Calculated properties

Compound & Space group & Theory & Smallest separation between any copper atom and another atom [Å] \\
\hline
monoclinic LiCuO$_{2}$ & C2/m & DFT-PBEsol & 1.830 \\
monoclinic CuAl$_{3}$ & C2/m & DFT-r2SCAN & 2.653 \\
CuZr & Cm & DFT-PBEsol & 2.518 \\